Computed values

| crystal | space group | system | theory | remark | result | experiment |
|---|---|---|---|---|---|---|
| orthorhombic InZr6Hf | Amm2 | +0.8% uniaxial strain along [001] | HSE12s | - | DOS within ~0.4 eV of E_F 1.003 states/eV per atom | - |
| hexagonal Zr2SiC | P6_3/mmc | on the lattice of Nb2SiC | r2SCAN | - | average distance from each atom to its closest neighbor 2.332 Å; average distance from the Zr site to its 3 nearest neighbors 2.233 Å | - |
| trigonal Sn3VSSe7 | P3m1 | - | LDA | - | cell volume per atom 22.7 Å3/atom | - |
| rhombohedral Cu3TeS3F | R3m | - | SevenNet-l3i5 (machine-learned potential) | - | cell volume per atom 18.8 Å3/atom | - |
| orthorhombic Bi2SbS4 | Imma | - | optB86b-vdW | doubtful: it includes the strain energy of another functional's geometry | ΔE_f -0.36 eV atom⁻¹ | - |
| Zn2GeSiN4 | I-4 | - | RPA@r2SCAN | - | ΔE_f -0.62 eV atom⁻¹ | - |
| rhombohedral Sn2Fe3 | R-3m | +3% uniaxial strain along [0001] | PBEsol | - | DOS within ~0.2 eV of E_F 0.532 states/eV per atom; electron spin polarization in an energy window around E_F 7.74 %; largest local spin magnetic moment μ_spin 2.077 μ_B; E_strained − E_unstrained 6.843 meV atom⁻¹; stress along the uniaxial loading direction (positive for tension) 4.990 GPa | unstrained Sn2Fe3 (rhombohedral, R-3m): ordered moment = 2.02 μB (for Fe, 4.2 K) |
| orthorhombic In5N2Sb3 | Imm2 | - | r2SCAN | - | cell volume per atom 23.6 Å3/atom | - |
| orthorhombic WInN3 | Pmc2_1 | on the lattice of YWN3 | SG4 | - | strong-absorption onset (α = 10 μm⁻¹) 1.803 eV; R at 589 nm 43.48 %; n(589 nm) 4.338; absorption index k at 589 nm 1.484; n(193 nm) 2.263; absorption index k at 193 nm 1.956 | - |
| rhombohedral LuScO3 | R-3c | - | r2SCAN | - | cell volume per atom 13.4 Å3/atom | - |
| orthorhombic Cd3Ni6V2Ta | Cmmm | - | PBEsol | without LO-TO splitting | highest-frequency Γ mode without LO–TO splitting 276 cm-1 | - |
| orthorhombic MnPtY | Pmma | - | PBEsol | not the ground state | lowest zone-center optical phonon frequency (negative if imaginary) 69.24 cm-1 | - |